DFT results

Task: estimate the PBE result for α-tantalum hemicarbide.
Answer: average DOS within approximately ±0.4 eV of the Fermi level 0.284 states/eV per atom